Calculated properties

With r2SCAN, we obtain for scheelite-type SrZnF4 an electronic permittivity of 2.22, an ionic permittivity of 8.19, a refractive index of 1.49, a birefringence of 0.005, a reflectance below the gap of 0.039 and an electronic polarisability of 5.94 Å³ per formula unit. In the lab, it shows a refractive index of 1.455 (at 589 nm). Calculations on BaSrZn2F8 in I-4 with HSE06 yield an electronic permittivity of 2.16, a refractive index of 1.47, a birefringence of 0.002, a reflectance below the gap of 0.036 and an electronic polarisability of 12.3 Å³ per formula unit. Calculations on LiSr3TaO6 in R-3c with HSE06 yield an electronic permittivity of 3.52, a refractive index of 1.88, a birefringence of 0.024, a reflectance below the gap of 0.093 and an electronic polarisability of 16.9 Å³ per formula unit. With r2SCAN and r2SCAN+rVV10, we obtain for Mg3HgSe4 in Pmn2_1 an electronic permittivity of 5.17, an ionic permittivity of 3.66, a refractive index of 2.27, a birefringence of 0.032, a reflectance below the gap of 0.151 and an electronic polarisability of 29.7 Å³ per formula unit. With HSE06, we obtain for chalcopyrite magnesium silicon arsenide in I-42d an electronic permittivity of 8.48, a refractive index of 2.91, a birefringence of 0.060, a reflectance below the gap of 0.239 and an electronic polarisability of 15.9 Å³ per formula unit. Calculations on potassium nitrite (KNO2) in Cm with HSE06 yield an electronic permittivity of 2.01, a refractive index of 1.42, a birefringence of 0.218, a reflectance below the gap of 0.030 and an electronic polarisability of 4.34 Å³ per formula unit. Measurements on KNO2 (R-3m) find a refractive index of 1.466 (at 589 nm, in the basal plane). With r2SCAN, we obtain for AgPO3 in P21/c an electronic permittivity of 3.12, an ionic permittivity of 6.05, a refractive index of 1.77, a birefringence of 0.052, a reflectance below the gap of 0.077 and an electronic polarisability of 6.54 Å³ per formula unit. Calculations on Zn3InAlSe6 in R3 with r2SCAN and r2SCAN+rVV10 yield an electronic permittivity of 6.25, an ionic permittivity of 3.19, a refractive index of 2.50, a birefringence of 0.032, a reflectance below the gap of 0.184 and an electronic polarisability of 40.6 Å³ per formula unit.